Calculated properties

In experiments on PbI2 (P-3m1), the density is 6.16 g/cm³ (specific gravity) and the cohesive energy is 139.7 kcal/mol. With PBE, we obtain for lead(II) iodide (No. 227) a D_calc of 5.26 g/cm³, an energy above the convex hull of competing phases of -674 meV per atom and an E_coh per atom of 2.53 eV atom⁻¹.
Calculations on Co1 Ge1 Na3 O5 (No. 4) with r2SCAN+U yield a D_calc of 3.41 g/cm³ and an energy above the convex hull of competing phases of 76 meV per atom.
With PBE, we obtain for Cr1 F1 O4 S1 (No. 15) a D_calc of 3.23 g/cm³ and an E_coh per atom of 4.68 eV atom⁻¹.
Calculations on Au1 Ba2 P1 (No. 166) with r2SCAN yield a D_calc of 5.67 g/cm³, an energy above the convex hull of competing phases of 51 meV per atom and an E_coh per atom of 3.77 eV atom⁻¹.
With r2SCAN, we obtain for Cr2 O8 Sb1 W1 (No. 3) a D_calc of 7.00 g/cm³, an energy above the convex hull of competing phases of 90 meV per atom, an E_coh per atom of 5.44 eV atom⁻¹ and a DOS(EF) of 0.26 per eV per atom.
With r2SCAN+U, we obtain for F6 V1 W1 (No. 148) a D_calc of 5.32 g/cm³.
Calculations on lanthanum oxyselenide (No. 164) with r2SCAN+rVV10 yield a D_calc of 6.27 g/cm³, an energy above the convex hull of competing phases of -113 meV per atom and an E_coh per atom of 6.80 eV atom⁻¹.
Measurements on Pu5 Ru3 (I4/mcm) find a density of 15.07 g/cm³ (W5Si3 type, single crystal, X-ray density, X-ray diffraction). Calculations on Pu5 Ru3 (No. 140) with PBE yield a D_calc of 14.75 g/cm³, an energy above the convex hull of competing phases of 26 meV per atom, an E_coh per atom of 4.73 eV atom⁻¹ and a DOS(EF) of 3.20 per eV per atom.
Calculations on β-BaZr(PO₄)₂ with r2SCAN yield a D_calc of 3.82 g/cm³, an energy above the convex hull of competing phases of 7 meV per atom and an E_coh per atom of 6.17 eV atom⁻¹.
With r2SCAN+U, we obtain for Cr2 Mn1 O6 (No. 136) a D_calc of 5.00 g/cm³, an energy above the convex hull of competing phases of 15 meV per atom and a DOS(EF) of 0.09 per eV per atom.
With PBE, we obtain for Cs7PTe2 (P63/mmc) a D_calc of 3.62 g/cm³, an energy above the convex hull of competing phases of 41 meV per atom and an E_coh per atom of 2.00 eV atom⁻¹.
With PBE, we obtain for Au3 K3 P2 (No. 166) a D_calc of 5.68 g/cm³, an energy above the convex hull of competing phases of -94 meV per atom and an E_coh per atom of 2.85 eV atom⁻¹.
With r2SCAN+rVV10, we obtain for NbSeSCl2 (Cm) a D_calc of 4.06 g/cm³, an energy above the convex hull of competing phases of 1 meV per atom and an E_coh per atom of 4.26 eV atom⁻¹.
When Ni3Al (Pm-3m) is measured, the density is 7.5 g/cm³ and the cohesive energy is 4.62 eV per atom (L1_2). With r2SCAN, we obtain for L12 trinickel aluminide a D_calc of 7.69 g/cm³, an energy above the convex hull of competing phases of -50 meV per atom, an E_coh per atom of 4.81 eV atom⁻¹ and a DOS(EF) of 0.51 per eV per atom.
With r2SCAN, we obtain for Co1 Ni3 O4 (No. 166) a D_calc of 6.80 g/cm³, an energy above the convex hull of competing phases of 32 meV per atom and an E_coh per atom of 4.90 eV atom⁻¹.
Calculations on F3 Pb1 (No. 148) with PBE yield a D_calc of 7.32 g/cm³, an energy above the convex hull of competing phases of 63 meV per atom and an E_coh per atom of 3.66 eV atom⁻¹.
Experimentally, Al1 H6 K2 Li1 (R-3m) has a density of 1.571 g/cm³. With r2SCAN, we obtain for Al1 H6 K2 Li1 (No. 166) a D_calc of 1.62 g/cm³ and an E_coh per atom of 2.46 eV atom⁻¹.
Calculations on Fe1 O3 V1 (No. 161) with r2SCAN+U yield a D_calc of 5.06 g/cm³ and an energy above the convex hull of competing phases of 16 meV per atom.
Calculations on ScMn6Fe2Ge4 (Cmmm) with r2SCAN yield a D_calc of 6.54 g/cm³ and an E_coh per atom of 3.80 eV atom⁻¹.
With PBE, we obtain for F6 Mo1 Rb2 V1 (No. 225) a D_calc of 4.54 g/cm³, an energy above the convex hull of competing phases of 430 meV per atom, an E_coh per atom of 4.24 eV atom⁻¹ and a DOS(EF) of 0.05 per eV per atom.
Calculations on Mn1 Ni1 Se3 (No. 164) with r2SCAN+rVV10 yield a D_calc of 6.33 g/cm³, an energy above the convex hull of competing phases of 84 meV per atom, an E_coh per atom of 3.79 eV atom⁻¹ and a DOS(EF) of 0.45 per eV per atom.
Calculations on Cl6 Co1 Ru1 (No. 148) with r2SCAN+U yield a D_calc of 3.66 g/cm³ and an energy above the convex hull of competing phases of 78 meV per atom.
Calculations on CrGe (C2/m) with r2SCAN yield a D_calc of 6.76 g/cm³, an E_coh per atom of 3.68 eV atom⁻¹ and a DOS(EF) of 0.455 per eV per atom.
Calculations on Cu4 S3 Tl1 (No. 123) with r2SCAN yield a D_calc of 6.58 g/cm³, an energy above the convex hull of competing phases of 2 meV per atom, an E_coh per atom of 3.62 eV atom⁻¹ and a DOS(EF) of 0.45 per eV per atom.